Calculated properties

Crystal  Symmetry  Case  Method  Remark  Seebeck coefficient S at T = 900 K and doping concentration 1e+18 cm⁻³ [μV K⁻¹]  Seebeck coefficient S at T = 900 K and doping concentration 1e+19 cm⁻³ [μV K⁻¹]  Seebeck coefficient S at T = 900 K and doping concentration 1e+20 cm⁻³ [μV K⁻¹]  Seebeck coefficient S at T = 900 K and doping concentration 1e+21 cm⁻³ [μV K⁻¹]
ScAgSrS<sub>3</sub>  P2<sub>1</sub>/m, No. 11  hole transport  r2SCAN with spin–orbit coupling  The undoped crystal's own electrons and holes change the coefficient by 10 μV/K or more up to 10¹⁸ per cm³ at 900 K, and the second set's often at heavier doping and lower temperature too. Those values hang on the gap, and on giving electrons and holes the same relaxation time. r2SCAN usually makes a gap too narrow. HSE06 gives these bands a gap of 1.61 eV  522  459  264  79